{"compound": "monoclinic CsRuSe2", "space_group": "C2/c", "method": "r²SCAN+rVV10 shifted to the HSE06 gap", "refractive index at 589 nm (at 33° from a)": 2.78, "refractive index at 589 nm (along b)": 2.79, "refractive index at 589 nm (at 12° from c)": 4.01}